Computed values

Q: What does optB88-vdW give for GeS2 (#205) (remark: doubtful: it includes the strain energy of another functional's geometry)?
A: The total-energy difference E − E_I-42d is 345.2 meV/atom.

Q: What does SevenNet-0 (machine-learned potential) give for ordered Si0.5Sn0.25Ge0.25 (#9) (+2% [001] uniaxial strain)?
A: The strain energy per atom is 1.946 meV/atom and the σ (uniaxial, tension positive) is 1.264 GPa.